Task: estimate the PBEsol ΔSCF on r²SCAN geometries result for a Cl–Zn defect pair (Cl_O–Zn_Al) in sapphire (alumina) (charge 0, atom: Al with 5 O at 1.78 to 2.01 Å and 1 Cl at 2.13 Å, 2.1 Å from the defect) (remark: such values missed their lab check, which had only other elements).
Answer: Al 2p core-level shift (CLS) referenced to the ideal bulk crystal 0.01 eV